Calculated properties

At the DFT-r2SCAN level, RuDyAsO (P4/nmm, #129) (remark: 4f levels left out) shows a calculated band gap of 0.00 eV.
According to DFT-r2SCAN, AuPt2Pd4 (C2/m, #12) has an absolute value of the spin moment μ_S at the Pd site (SOC included) of 0.00 μ_B, an absolute value of the spin moment μ_S at the Pt site (SOC included) of 0.00 μ_B and a total m_s (with SOC) of 0.00 μB per formula unit.
According to DFT-r2SCAN, V4CrGa (C2/m) has a ρλ figure of merit along the worst transport axis of 31.4 ×10⁻¹⁶ Ω m².
At the r2SCAN+U level, ThCr2CsO8 (P-1, #2) shows a conduction-band effective mass of 3.30 m₀.
At the r2SCAN+rVV10 level, Bi4Te2O9Br2 (P4mm) shows an ab-plane effective electron mass of 0.30 m₀ and an electron mass parallel to the c-axis of 0.37 m₀.
According to r2SCAN+U, MoTiBa2O6 (I4/mmm, #139) has a V/N of 13.2 A^3/atom.
According to r2SCAN+rVV10, Na2TlPuCl8 (P2/m) has a net spin moment of 0.00 μB per atom.
At the DFT-r2SCAN level, MnLiP (P4/nmm, #129) shows an in-plane (ab) hole effective mass of 0.72 m₀ and an effective mass of holes in the c direction of 5.2 m₀.
According to DFT-r2SCAN, ordered Zr0.5Ti0.5As (P6_3mc, #186) has a reflectance dip wavelength of 470 nm and a reflectivity at the dip wavelength of 41 %.
According to DFT-r2SCAN, Zn6Sc2Si3 (P-62m, #189) has a V/N of 16.2 A^3/atom.
At the r2SCAN+rVV10 level, CuPdBa4 (P2/m, #10) shows a plasma energy ħω_p of 2.47 eV, a r.m.s. Fermi speed of 3.65 ×10⁵ m/s, a resistivity–mean free path product (ρλ) of 31.2 ×10⁻¹⁶ Ω m², a lowest Drude plasma frequency of 2.30 eV, an ω_p,max of 2.61 eV and an electrical resistivity times electron mean free path (ρ·λ) for transport along the best axis of 28.6 ×10⁻¹⁶ Ω m².
At the DFT-r2SCAN level, Li8Sb2Se (Immm, #71) shows an antimony 5s occupation number per atom of 1.6, a Sb 5s-band center vs. VBM (occupied states) of -8.59 eV, an antimony 5p occupation number per atom of 4.9, a Sb 5p-band center vs. VBM (occupied states) of -1.64 eV, a selenium 4p occupation number per atom of 5.3 and a Se 4p-band center vs. VBM (occupied states) of -3.25 eV.
According to r2SCAN+U, VTi2O5 (C2/c, #15) has a stiffness matrix element C46 of -4.6 GPa.
At the r2SCAN+U+rVV10 level, VScRbCl6 (P-31c, #163) shows a rubidium 4p occupation number per atom of 6.0, a Rb 4p-band center vs. VBM (occupied states) of -10.52 eV, a scandium 3d occupation number per atom of 1.5, a vanadium 3d occupation number per atom of 3.6, a V 3d-band center vs. VBM (occupied states) of -0.85 eV and a chlorine 3p occupation number per atom of 5.5.
According to r2SCAN+rVV10, NOF (P212121) has a stiffness matrix element C44 of 9.3 GPa, a stiffness matrix element C55 of 7.2 GPa and a stiffness matrix element C66 of 5.6 GPa.
At the r2SCAN+rVV10 level, YbCaAsBr (R3m, #160) shows a nearest-neighbour Yb–As distance of 2.84 angstrom, a nearest-neighbour Ca–As distance of 2.88 angstrom and a nearest-neighbour Yb–Br distance of 3.12 angstrom.
According to r2SCAN+rVV10, C16H24CdN8O8 (P-1, #2) has a V/N of 9.1 A^3/atom.
At the DFT-r2SCAN level, Pt4KGe4 (I422, #97) shows an ε_1 at 633 nm of 18 and an imaginary part of the dielectric function at 633 nm of 15.
According to DFT-r2SCAN, ZnLaSi (I-4m2, #119) has an avg. Bader vol. (La) of 23.3 Å^3, an avg. Bader vol. (Zn) of 20.0 Å^3 and an avg. Bader vol. (Si) of 23.9 Å^3.
According to DFT-r2SCAN, PdRb2Te3O12 (R-3m, #166) has a density of states effective mass for electrons of 4.7 m₀, a CB effective density of states at 300 K of 2.6e+20 per cm³, a ΔE to next CB of 0.35 eV, an effective mass of a hole (m*_h) of 3.6 m₀, a m_dh* of 8.2 m₀ and a N_v at 300 K of 5.8e+20 per cm³.
According to r2SCAN+rVV10, Ni2Pr2I (Cmcm, #63) has a V/N of 24.9 A^3/atom.
At the DFT-r2SCAN level, AgFe2Sc6 (Immm, #71) shows a saturation magnetic polarisation J_s of 0.042 T and a spin polarization ratio at the Fermi level of -32 %.
At the r2SCAN+rVV10 shifted to the HSE06 gap level, NbCu2AgSe4 (P-42m, #111) shows a n_∞ of 2.65, an electronic part of the relative permittivity (ε_el) of 7.03, a n at 589 nm of 2.93, an optical birefringence (λ → ∞) of 0.117, a Δn at 589 nm of 0.186 and a photon energy hν at the 1 per micron onset of direct absorption of 2.76 eV.
According to DFT-r2SCAN, K3Sr(BO3)2 (P-3m1) has an ε_2^inter(0.5 eV) of 0.00, an ε_2^inter(0.75 eV) of 0.00, an ε_2^inter(1 eV) of 1.3, an ε_2^inter(1.25 eV) of 1.9, an ε_2^inter(1.5 eV) of 1.0 and an ε_2^inter(2 eV) of 0.00.
At the r2SCAN+rVV10 level, ZnHg2F8 (P-1, #2) shows an in-plane electron effective mass of 1.6 m₀, a density of states effective mass for electrons of 4.1 m₀, a CB effective density of states at 300 K of 2.1e+20 per cm³, a gap to the next-higher conduction band in the same spin channel of 0.14 eV, an effective mass of a hole (m*_h) of 4.8 m₀ and an intralayer hole effective mass of 3.3 m₀.
According to DFT-r2SCAN, Sn5Au3Ca2 (Cmc2_1, #36) has a N(E_F) with SOC of 0.34 per eV per atom.
According to r2SCAN+rVV10, C3H8ON2 (P21212) has a carbon 2p occupation number per atom of 2.7, a C 2p-band center vs. VBM (occupied states) of -5.30 eV, a hydrogen 1s occupation number per atom of 0.7, a H 1s-band center vs. VBM (occupied states) of -5.91 eV, an oxygen 2p occupation number per atom of 4.8 and an O 2p-band center vs. VBM (occupied states) of -2.79 eV.
At the DFT-HSE06 level, GaSr2O3Br (P4/nmm, #129) shows a calculated band gap of 4.09 eV.
According to DFT-r2SCAN, Ti5InSe8 (C2/m, #12) has an indium 5s occupation number per atom of 1.8, a normalized first moment of the occupied In 5s projected density of states about E_F of -4.30 eV, an indium 5p occupation number per atom of 0.9, a titanium 3d occupation number per atom of 2.8, a normalized first moment of the occupied Ti 3d projected density of states about E_F of -2.65 eV and a selenium 4p occupation number per atom of 4.6.
According to DFT-r2SCAN, Dy2Ba3O5Cl2 (I4/mmm, #139) has a bulk elastic modulus of 73 GPa.
According to DFT-r2SCAN, La2Ni8P (Amm2) has a formation energy per atom of -0.45 eV per atom.
At the r2SCAN+rVV10 level, C17H12O4 (P-1, #2) shows an electron effective mass at 2° from the normal to the ab plane of 4.9 m₀, an electron effective mass along an axis tilted 5 degrees from [110] of 7.8 m₀ and an electron eff. mass (21° off the (100) normal) of 18 m₀.